Calculated properties

With B3LYP-D4/C-PCM with 12 explicit outer waters, we obtain for the uncharged aqueous species [Zr(C₄H₅NO₄)(OH)₂(H₂O)₂] (pentagonal bipyramidal, singlet, ligand bound by 1 amine N and 2 carboxyl O; ligand, in any protonation state: iminodiacetate) an average Zr–O(carboxyl) bond length of 2.197 Å, a ⟨r(Zr–N_amine)⟩ of 2.388 Å, a ⟨r(Zr–OOH)⟩ of 2.036 Å, an average Zr–OH₂ bond length of 2.282 Å, a number of H-bonds donated to outer-shell waters of 6 and a count of accepted hydrogen bonds from outer-sphere water of 7.